DFT results

compound	symmetry	system	theory	remark	result
InGaZnO4 in a low-density amorphous state at 5.53 g/cm³	-	In atom (bonded to 4 O; to 5 O without the defect; 1.93 Å from the defect) at an O vacancy (charge 0; the missing O was bonded to 1 In, 1 Ga and 1 Zn; nearest metals Zn at 1.4 Å, Ga at 1.7 Å, In at 1.9 Å, Zn at 2.8 Å and Zn at 3.4 Å)	HSE06 on r2SCAN geometries	such values missed their lab check, which had only other elements; a learned potential made the glass	¹¹⁵In C_Q -153 MHz
reaction Ni(tmeda)Cl2* → Ni(tmeda)Cl* + Cl* on Al/Ni-terminated NiAl(110)	-	tmeda: tetramethylethylenediamine	optB88-vdW//rev-vdW-DF2	this method puts whole depositions too far uphill	reaction energy relative to isolated adsorbed species, without coadsorbate interactions -0.89 eV
m-hafnium dioxide	-	W-on-Hf substitution (WHf), charge +2, no free-carrier scattering, averaged over directions	HSE06 (partly with r2SCAN force constants) + T-matrix and Boltzmann transport	the same calculation in r2SCAN missed its lab check on dopants that give free carriers; the defect's scattering is probably a little low; the change in the bonds probably reaches beyond the atoms calculated; the host's anharmonic force constants fit less well than usual	defect concentration nd that lowers κL by 10% at 300 K 1.3e+20 cm^-3
monoclinic HfZrO4 (hafnium zirconate)	Pc, No. 7	O monovacancy paired with a H interstitial (V_O–H_i), polar orthorhombic phase, Hf and Zr in alternate (001) planes, charge -2, spin 1/2, on the O site with 1 Hf and 2 Zr at a mean 2.11 Å, about C1 symmetry, nucleus: Zr with 1 H at 2.10 Å and 6 O at 2.10 to 2.75 Å, 3.17 Å from the atom with the most spin	DD-PBE0 on HSE06 geometries	-	net unpaired spin inside the atomic Voronoi polyhedron 0.270 electrons
In-Ga-Zn oxide (amorphous, 3:1:1 metal atomic ratio)	-	O atom (bonded to 3 In; 2.77 Å from the defect) at an O vacancy holding one H (charge +1; as H on metal; the missing O was bonded to 2 In, 1 Ga and 1 Zn; nearest metals Ga at 1.9 Å, In at 2.4 Å, In at 2.5 Å, Zn at 2.6 Å and In at 3.4 Å)	HSE06 on r2SCAN geometries	such values missed their lab check; a learned potential made the glass	¹⁷O NMR quadrupolar coupling parameter C_Q 5.21 MHz
cubic C (carbon)	Fd-3m, No. 227	substitutional S impurity (SC), charge 0, atom: C with 3 C at 1.51 to 1.55 Å and 1 S at 1.74 Å, 1.7 Å from the defect	r2SCAN ΔSCF	such values missed their lab check	binding-energy shift of the C 1s photoemission peak from its position in the defect-free material 0.34 eV; C 1s BE shift due to initial-state effects, relative to the perfect lattice 0.57 eV; core-hole screening component of the carbon 1s XPS chemical shift vs. the defect-free crystal -0.23 eV
OH-terminated amorphous Al2O3 (7.2 OH nm⁻²)	-	reaction O-H* + MoO2Cl2 → O-MoO2Cl* + HCl at a full inhibitor layer of pyrrole (bound by pyrrole + OH* → C4H4N* + H2O; 2.7 per nm²), 1.11 nm² cell, gas at 10 Pa	transition-state theory on HSE06-D3(BJ)//r2SCAN+rVV10	not checked against measurements; one patch of a glass that a learned potential made; the slab has a lower form; with estimated vibrations	Arrhenius activation energy of the reaction from the adsorbed state at 400 °C 1.15 eV; log10[k(400 °C)/s⁻¹] for the adsorbed precursor state reacting 4.6; log10 of the backward rate constant (s⁻¹) at 400 °C 9.5; log10 of the reaction probability per surface collision at 400 °C -5.3
the gas-phase reaction Ru(PF3)3 → Ru(PF3)2 + PF3	-	-	PBE0-D3(BJ)	this method missed its lab check; a ground state's spin is unsure	bond dissociation energy at 298 K (as an enthalpy) 168.7 kJ mol⁻¹; reaction entropy at a temperature of 298 K and a pressure of 1 bar 166 J/(mol K)
β-trisilicon tetranitride	-	H interstitial (H_i), net spin 0 μB at charge +1 and 1 μB at charge 0, in a metastable form at charge +1	r²SCAN	one charge is never the lowest (negative U)	generalised configuration coordinate offset ΔQ between the +1 and 0 charge states 1.92 amu^½ Å; maximum atomic displacement between charge states +1 and 0 1.17 Å
O adatom on freestanding monolayer 2H-MoS2 under 2% biaxial tensile strain	-	-	rev-vdW-DF2	not checked against measurements	binding energy of the free neutral atom to the sheet (positive if bound) 3.69 eV
rutile TiO2 with 2 Ga_Ti and 1 V_O per 8-f.u. cell	-	lowest arrangement found, (110) film at 0% biaxial strain, space group Cm, the ideal rutile cell's axes a ≤ b	PBEsol on r2SCAN+rVV10 geometries	this method missed its lab check; for one orientation of the dopants	electronic contribution to the permittivity along a 6.11; electronic dielectric constant ε∞ along b 6.11; optical permittivity ε∞ along c 7.01
Cu2O(100) with 5.6 bridging OH per 100 Å² (model for the native oxide on copper)	-	tricarbonyl(trimethylenemethane)ruthenium adsorbed on a full inhibitor layer of acetic acid (bound by AcOH + OH* → C2H3O2* + H2O; 5.6 per nm²), less one molecule per cell,, 1.43 nm² cell, gas at 10 Pa	transition-state theory on r2SCAN+rVV10	not checked against measurements; with estimated vibrations	log10 of the fractional coverage of physisorbed or chemisorbed intact molecules in equilibrium with the gas at 250 °C, not counting reactions -7.7
alpha-quartz GeO2	P3121	vacancy of O, charge +2, atom: O with 3 Ge at 1.87 to 1.93 Å, 1.9 Å from the defect	r2SCAN ΔSCF	such values missed their lab check	binding-energy shift of the O 1s photoemission peak from its position in the defect-free material 2.47 eV; O 1s BE shift due to initial-state effects, relative to the perfect lattice 2.79 eV; core-hole screening component of the oxygen 1s XPS chemical shift vs. the defect-free crystal -0.32 eV
H2 adsorbed on Mo(321)	-	-	r2SCAN+rVV10//rev-vdW-DF2	the same calculation in rev-vdW-DF2 missed its lab check	adsorption energy E_ads (negative = bound) -0.57 eV
Br⁻ formation from gas-phase TeBr by electron attachment with loss of atomic Te	-	-	r2SCAN-D4//ωB97X-D3(BJ)	not checked against measurements	reaction threshold energy from thermochemistry at 0 K -0.99 eV
otherwise H-covered Si(110)	-	band of the Si-H stretch of SiH3 bonded to Si (2 modes per cell) at the reacting site after the step Si2H6(g) → Si2H5* + H* (at two bonded surface atoms (bare Ge and bare Ge)), 1.3 nm² cell	GGA-PBEsol	the product may have lower forms	intensity-weighted mean harmonic frequency 2134 cm⁻¹